the reaction Ni(tmeda)Cl2* + SiCl3* → Ni(tmeda)Cl* + SiCl4* on Ni/Si-terminated NiSi(010) (axes b < a < c) (tmeda: tetramethylethylenediamine) was studied in RPBE//rev-vdW-DF2 (remark: may include a sideways shift of the top layer, which this method favours), where its reaction barrier referenced to the separately adsorbed reactants equals 1.73 eV.

Within r2SCAN+rVV10, a shorted capacitor of polar (Pca21) Hf0.5Zr0.5O2 (001) between W(110) electrodes (8 cation planes thick, ordered alloy, bcc W strained to fit the film, single domain, polarization counted from cubic fluorite, with Sn in place of all the outermost cations at its top interface) (remark: not checked against measurements; an interface reacted) is found to have an interface-averaged electron Schottky barrier in the up-polarized state minus that in the down-polarized state of -0.10 eV, an up-polarity energy with respect to down polarity of -0.58 J m-2 and a voltage on the top electrode that equalizes the depths of the two ferroelectric wells, to first order of 0.51 V.

The reaction Hf(NH3)2* + 4 F* → Hf vacancy + HfF4(NH3)2(g) at a top Hf atom (originally bonded to 6 F; already out on the surface, 6.3 Å from its lattice site) on fluorinated m-HfO2(-111) with 18.3 F/nm² (with surface reconstruction, 1.31 nm² surface cell) was studied in ωB97M-V//r2SCAN+rVV10 (remark: not checked against measurements; the surface has many rebuilt forms, and lower ones may exist; the surface is metastable, as it has a lower form), where its energy to desorb the etch product equals 3.69 eV.

An ordered monolayer of the phosphonic acid C6H6F9O3P (R-PO(OH)2 → RPO3H* + H*, R = 1H,1H,2H,2H-perfluorohexyl, H* on a surface anion) on pristine m-WO3(001) (2-molecule cell, 3.69 molecules/nm²) was studied in BEEF-vdW on rev-vdW-DF2 geometries (remark: this kind of calculation missed its lab check; such changes were mostly too negative; protons moved, so the layer isn't quite the equation's product), where its ΔΦ (vacuum level shift, no band bending) equals -0.29 eV.

A Ga atom (bonded to 4 O; 3.60 Å from the defect) at interstitial H (charge -1; as H on metal; nearest metals Ga at 1.7 Å, In at 1.8 Å, Ga at 2.3 Å, In at 2.8 Å and Ga at 3.6 Å) in amorphous In-Ga oxide (In:Ga = 1:5) was studied in LAK on r2SCAN geometries (remark: such values missed their lab check; a learned potential made the glass; usually not the lowest form at this charge; the sign means little, as η is near 1), where its ⁷¹Ga NMR quadrupolar coupling parameter C_Q equals 21.1 MHz.

m-phase ZrO2 (P21/c) with a tin content of 6.25% of all cations (on a (001) polar-phase template at 0% epitaxial strain, in its own energetically favored orientation, one Zr30Sn2O64 quasirandom configuration) was studied in r2SCAN+rVV10 (remark: not checked against measurements), where its mean static dielectric constant at fixed strain equals 19.6, its clamped static out-of-plane κ for the long axis along the film normal and the 2-fold axis in the film plane equals 16.3, its mean optical dielectric constant equals 4.90, its smallest principal static relative permittivity, strain-clamped equals 16.0, its second-largest principal static permittivity at constant strain equals 21.0 and its largest principal static relative permittivity ε^S equals 21.8.

La on Hf's site next to Nb on Hf's site in monoclinic HfO2 (space group P21/c) (charge +2, spin 1, about C1 symmetry, nucleus: La with 7 O at 2.31 to 2.43 Å, part of the defect, 4.3 Å from the atom with the most spin) was studied in HSE06 (remark: the isotropic part lacks core polarization), where its smallest-magnitude principal value of the ¹³⁹La hyperfine tensor equals 45.9 MHz, its ¹³⁹La A-tensor principal component (intermediate in magnitude) equals 53.3 MHz and its largest-magnitude principal value of the ¹³⁹La hyperfine tensor equals 102 MHz.

The platinum interstitial in ZnO was studied in r2SCAN with HSE06 band edges (remark: a lower state may be missing; spin-orbit coupling matters here, and is left out; less sure for a partly filled d or f shell; the host's gap may be too narrow), where its charge-state transition level (2+/+) referenced to the VBM equals 0.64 eV, its charge-state transition level (2+/+) under the CBM equals 1.91 eV, its charge-state transition level (+/0) referenced to the VBM equals 1.53 eV and its donor ionization energy (+/0) equals 1.01 eV.

Au on Ge's site in diamond-cubic Ge (space group Fd-3m) (at the measured lattice, charge 0, spin 1/2, about Cs symmetry, nucleus: Ge with 4 Ge at 2.44 to 2.45 Å, 4.0 Å from the atom with the most spin, mean of 2 alike) was studied in DD-PBE0 on HSE06 geometries (remark: sensitive to the k-mesh; the isotropic part lacks core polarization), where its isotropic ⁷³Ge hyperfine constant equals -3.69 MHz and its uniaxial part (A∥ − A_iso)/2 of the Ge-73 hyperfine tensor equals -0.93 MHz.

A ruthenium substitutional on titanium in tetragonal SrTiO3 (charge 0, spin 1, about C1 symmetry, nucleus: Sr with 12 O at 2.65 to 2.87 Å, 3.39 Å from the atom with the most spin) was studied in PBEsol on HSE06 geometries (remark: some of the distortion may be the host's own; the isotropic part lacks core polarization), where its a_iso(⁸⁷Sr) equals -0.69 MHz and its axial part (A∥ − A_iso)/2 of the ⁸⁷Sr hyperfine interaction equals -0.17 MHz.

Within r2SCAN+rVV10, a Cl atom (bonded to Hf; one of 4 alike) of intact adsorbed HfCl4 on Si(111), with one OH on each top Si atom (coverage 0.87 per nm²) (remark: an idealized termination) is found to have an internuclear distance of the chlorine-hafnium bond of 2.34 Å and a vertical distance above the highest heavy atom of the adsorbate-free surface of 2.8 Å.

the Mn-substituted Σ5 (210)[001] STGB (Ni site) of CsCl-type NiAl (boundary loaded with 2.73 solute atoms per nm²) was studied in LDA + Landauer transport (remark: the same calculation in r2SCAN missed its lab check on pure metals' clean boundaries; what a magnetic solute adds depends strongly on the functional; may not be converged), where its specific resistance, ↑ spin channel only equals 1.47 fΩ m² and its spin-resolved specific resistance (spin down) equals 2.91 fΩ m².

Within DD-RSH-CAM, vanadium (V, which isn't a vacancy) on Al's site in Ga7AlAs8 (space group F-43m) (an ordered alloy) (remark: this method missed its lab check on levels) is found to have a zero-phonon line (ZPL) for hole capture at q = -1 of 1.23 eV, a reorganization energy for hole capture by the q = -1 defect of 0.18 eV, an average phonon energy for hole capture in charge state -1 of 22 meV, a lower bound on the Huang–Rhys factor S for hole capture in charge state -1 of 8.2, a classical hole capture barrier (q = -1) of 1.49 eV and an emission peak energy for radiative hole capture in charge state -1 of 1.04 eV.

Cr on Al's site in wurtzite AlN (space group P63mc) (charge +1, spin 1, about C3v symmetry) was studied in HSE06, where its combined contribution of all aluminum atoms to the net spin magnetisation equals 0.06 electrons, its combined contribution of all chromium atoms to the net spin magnetisation equals 2.00 electrons and its combined contribution of all nitrogen atoms to the net spin magnetisation equals -0.06 electrons.

Within r2SCAN + transition-state theory, interstitial H in amorphous In-Ga-Zn oxide (In:Ga:Zn = 3:2:1) (174-atom sample no. 3) (remark: a learned potential made the glass; not checked against measurements) is found to have a H/D isotope effect on diffusivity (DH/DD) at 100 °C of 2.5.

The removal of one surface atom as AuI3(g) on I-covered Au(100) at a coverage of 11.9 I atoms/nm², starting from the clean surface (1.34 nm² surface cell) was studied in r2SCAN+rVV10 (remark: not checked against measurements; a lower structure may exist; a rebuilt layer, which a real surface needn't reach; an upper bound), where its E_removal (easiest site found, any ligands from the surface) equals 2.41 eV.